First-principles data

At the B3LYP-D4/C-PCM level, the first intermediate in the aqueous cleavage of the Si-N bond of Si(NHSiH3)2(NH2)-NH2 (a cluster model of silicon nitride) by two HF (3 further explicit waters, etchant at 1 mol/L, its parts already together, associative path; at this point: adduct) shows a Si(central)–N(leaving) bond length of 2.009 Å, a new Si–F bond length of 1.730 Å and an angle subtended at the central atom by the added group and the leaving group of 178 °.
At the ωB97X-D3(BJ) level, the reactant complex of the gas-phase ligand exchange Ti(CH3)2Cp2 + Zn(C2H5)2 → Ti(C2H5)(CH3)Cp2 + Zn(C2H5)(CH3) (S = 0) shows a d(Zn–C) for the bond formed by the reaction of 3.11 Å and a MBO of the Zn–C bond that forms in the reaction of 0.06.